Computed values

According to r2SCAN-D4//ωB97X-D3(BJ), the gas-phase dissociative ionization e⁻ + NbO2F → NbOF + O⁺ + 2 e⁻ (remark: not checked against measurements) has a thermochemical threshold Eth(0 K) of 20.55 eV.
At the CCSD(T)//ωB97X-D3(BJ) level, the gas-phase dissociative ionization e⁻ + Hdmpd → CH3C(CH)CH3 + CH3CCH2⁺ + 2 e⁻ (parent molecule: 2,4-dimethyl-1,3-pentadiene) shows a thermochemical threshold Eth(0 K) of 12.30 eV.
According to CCSD(T)//ωB97X-D3(BJ), the gas-phase electron-impact dissociative ionization VOBr + e⁻ → Br⁺ + VO + 2e⁻ (remark: not checked against measurements; some of this molecule's thresholds have a large triples correction) has a thermochemical threshold Eth(0 K) of 15.51 eV.
According to B2GP-PLYP-D3(BJ)//ωB97X-D3(BJ), the gas-phase DI channel e⁻ + Al(CF3)Cl → 2e⁻ + Al(CF3)⁺ + Cl (remark: not checked against measurements) has a thermochemical threshold Eth(0 K) of 12.03 eV.
At the B2GP-PLYP-D3(BJ)//ωB97X-D3(BJ) level, the gas-phase dissociative ionization e⁻ + GeH3Ph → GeH3 + Ph⁺ + 2 e⁻ (remark: not checked against measurements) shows a thermochemical threshold Eth(0 K) of 11.97 eV.
According to r2SCAN-D4//ωB97X-D3(BJ), the gas-phase dissociative ionization e⁻ + Ru(allyl)(cod) → Ru(cod) + allyl⁺ + 2 e⁻ (cod: 1,5-cyclooctadiene) (remark: not checked against measurements) has a thermochemical threshold Eth(0 K) of 11.05 eV.
At the CCSD(T)//ωB97X-D3(BJ) level, the gas-phase ion-pair formation e⁻ + SiH3(NEt2) → SiH3⁻ + NEt2⁺ (rearranged) + e⁻ (remark: not checked against measurements) shows a thermochemical threshold Eth(0 K) of 7.53 eV.
According to CCSD(T)//ωB97X-D3(BJ), the dissociative (e, 2e) ionisation of an isolated Rh(allyl) molecule into allyl⁺ and atomic rhodium (remark: not checked against measurements; some of this molecule's thresholds have a large triples correction; a ground state's spin is unsure; an atom's spin-orbit lowering may be too small) has a thermochemical threshold Eth(0 K) of 11.36 eV.
According to ωB97M-V//ωB97X-D3(BJ), F⁻ production by DEA to gas-phase SiF(OH)3 with Si(OH)3 as the neutral fragment (remark: not checked against measurements) has a thermochemical threshold Eth(0 K) of 3.73 eV.
According to B2GP-PLYP-D3(BJ)//ωB97X-D3(BJ), the gas-phase ion-pair formation e⁻ + GeMeI3 → GeMeI2⁺ + I⁻ + e⁻ (remark: not checked against measurements) has a thermochemical threshold Eth(0 K) of 6.87 eV.
According to B2GP-PLYP-D3(BJ)//ωB97X-D3(BJ), gas-phase negative ion formation via e⁻ + PH2F → PH2⁻ + F (remark: not checked against measurements) has a thermochemical threshold Eth(0 K) of 3.56 eV.
According to PBE0-D3(BJ)//ωB97X-D3(BJ), the gas-phase dissociative ionization e⁻ + Pd(allyl)F → PdF + allyl⁺ + 2 e⁻ (remark: not checked against measurements) has a thermochemical threshold Eth(0 K) of 10.89 eV.